Computed values

1. AsTe in Fm-3m, +0.5% biaxial strain in the (111) plane: DFT-PBEsol lattice constant a 5.841 Å, density 6.753 g/cm³, mean distance to the nearest neighbour 2.920 Å, shortest distance from As to its first shell of neighbours 2.920 Å, longest distance from As to its first shell of neighbours 2.920 Å, strain normal to the (111) plane -0.790 %
2. NiClI in R3m, at 4 GPa: DFT (LDA) lowest optical phonon at the zone centre (negative if imaginary) 125.0 cm⁻¹
3. potassium palladium carbide K2PdC2 in P-3m1, #164, -1.5% biaxial strain in the (10-10) plane: DFT-r2SCAN energy relative to the unstrained cell 5.456 meV/atom, mean in-plane stress, positive in tension -2.363 GPa
4. GeO4Si in P21, #4, +3% uniaxial strain along [100], other dimensions held: HSE06@PBE calculated smallest direct gap 5.877 eV
5. CGe2O6 in C222, #21: DFT-PBEsol calculated band gap 3.45 eV
6. scandium aluminum indium nitride Sc5AlIn2N8 in P2, #3, -2.25% biaxial strain in the (001) plane, other dimensions held: DFT-PBEsol mean distance to the nearest neighbour 2.144 Å, shortest distance from In to its first shell of neighbours 2.234 Å, longest distance from In to its first shell of neighbours 2.377 Å
7. zinc indium tin nitride ZnIn6SnN8 in P3m1, #156: HSEsol calculated smallest direct gap 0.401 eV
8. α-bismuth, -3% uniaxial strain along [1-100]: MACE-MPA-0 (machine-learned potential) (remark: doubtful: it relaxed to a cell whose proportions differ from the given one's by over 8%) energy relative to the unstrained cell 1.889 meV/atom, uniaxial stress, positive in tension -0.557 GPa